Computed values

hybrid DFT (HSE06) predicts that monoclinic Cu1 F5 Hg1 in C2/m, #12 has a largest local spin magnetic moment μ_spin of 1.242 μ_B.
hybrid DFT (HSE06) predicts that orthorhombic Au8 Ta1 V3 in Immm, #71 (remark: doubtful: it includes the strain energy of another functional's geometry) has a formation energy from the elements of -0.06 eV per atom.
PET-OMat-S (machine-learned potential) gives cubic Co4 Nb1 Pt1 in F-43m, #216 (-1.5% biaxial strain in the (001) plane) a volume per atom of 12.4 Å3/atom.
LDA+SOC gives SnC6Si in Amm2 (+2% uniaxial strain along [010]) a theoretical bandgap energy of 0.00 eV.